Calculated properties

ordered Ta0.25Nb0.75VO5 (Pm, No. 6) by a fit to the RPA's screening (on r2SCAN's bands) => screening parameter 1.18 Å⁻¹
AlGaBeTe4 (I-4, No. 82) by a fit to the RPA's screening (on r2SCAN's bands) => screening parameter 1.16 Å⁻¹
PbZrO4 (I41/a) by a fit to the RPA's screening (on r2SCAN's bands) => screening parameter 1.42 Å⁻¹
ordered Cd0.8Zn0.2S (R3m, No. 160) by a fit to the RPA's screening (on r2SCAN's bands) => screening parameter 1.23 Å⁻¹
kappa-alumina by a fit to the RPA's screening (on r2SCAN's bands) => screening parameter 1.47 Å⁻¹
ringwoodite (magnesium orthosilicate) by a fit to the RPA's screening (on r2SCAN's bands) => screening parameter 1.50 Å⁻¹
chalcopyrite lithium indium telluride by a fit to the RPA's screening (on r2SCAN's bands) => screening parameter 1.10 Å⁻¹
ordered CuAlSe1.5S0.5 (C2, No. 5) by a fit to the RPA's screening (on r2SCAN's bands) => screening parameter 1.24 Å⁻¹
Zn3In2Te6 (R3) by a fit to the RPA's screening (on r2SCAN's bands) => screening parameter 1.14 Å⁻¹
ordered ZnSnSb1.5P0.5 (C2, No. 5) by a fit to the RPA's screening (on r2SCAN's bands) => screening parameter 1.15 Å⁻¹
orthorhombic rubidium perchlorate by a fit to the RPA's screening (on r2SCAN's bands) => screening parameter 1.42 Å⁻¹
Sn3Rb2O7 (Pnma, No. 62) by a fit to the RPA's screening (on r2SCAN's bands) => screening parameter 1.37 Å⁻¹
ordered Mg0.8Zn0.2O (C2/m, No. 12) by a fit to the RPA's screening (on r2SCAN's bands) => screening parameter 1.47 Å⁻¹
Zn2GeS4 (I-4, No. 82) by a fit to the RPA's screening (on r2SCAN's bands) => screening parameter 1.28 Å⁻¹
Cs2TeS2 (Cmc21, No. 36) by a fit to the RPA's screening (on r2SCAN's bands) => screening parameter 1.17 Å⁻¹
scandium carbodiimide (R-3c, No. 167) by a fit to the RPA's screening (on r2SCAN's bands) => screening parameter 1.28 Å⁻¹
Mg3Se2S (P-3m1, No. 164) by a fit to the RPA's screening (on r2SCAN's bands) => screening parameter 1.24 Å⁻¹
CaSnSiO5 (C2/c) by a fit to the RPA's screening (on r2SCAN's bands) => screening parameter 1.43 Å⁻¹
RaY2F8 (C2/m) by a fit to the RPA's screening (on r2SCAN's bands) => screening parameter 1.46 Å⁻¹
ZnGeTeO6 (P312, No. 149) by a fit to the RPA's screening (on r2SCAN's bands) => screening parameter 1.48 Å⁻¹
AlGeTe3 (R-3, No. 148) by a fit to the RPA's screening (on r2SCAN's bands) => screening parameter 1.17 Å⁻¹
GaSi2O6 (P-1) by a fit to the RPA's screening (on r2SCAN's bands) => screening parameter 1.40 Å⁻¹
ordered CdTe0.25Se0.75 (P-43m, No. 215) by a fit to the RPA's screening (on r2SCAN's bands) => screening parameter 1.16 Å⁻¹
SnCdF6 (R-3, No. 148) by a fit to the RPA's screening (on r2SCAN's bands) => screening parameter 1.41 Å⁻¹
ordered Sr0.5Ca0.5O2 (C2, No. 5) by a fit to the RPA's screening (on r2SCAN's bands) => screening parameter 1.43 Å⁻¹
HgMg2F6 (P-31m, No. 162) by a fit to the RPA's screening (on r2SCAN's bands) => screening parameter 1.43 Å⁻¹
Ta2Ca3O8 (I41/a, No. 88) by a fit to the RPA's screening (on r2SCAN's bands) => screening parameter 1.39 Å⁻¹
CuAu-I ordered InGaAs2 (P-4m2) by a fit to the RPA's screening (on r2SCAN's bands) => screening parameter 1.18 Å⁻¹
TiV2O7 (Pa-3) by a fit to the RPA's screening (on r2SCAN's bands) => screening parameter 1.18 Å⁻¹
sulvanite-type copper tantalum telluride by a fit to the RPA's screening (on r2SCAN's bands) => screening parameter 1.23 Å⁻¹
SnCdCu2Te3S (Cm, No. 8) by a fit to the RPA's screening (on r2SCAN's bands) => screening parameter 1.17 Å⁻¹
tetraarsenic pentasulfide (P21, No. 4) by a fit to the RPA's screening (on r2SCAN's bands) => screening parameter 1.20 Å⁻¹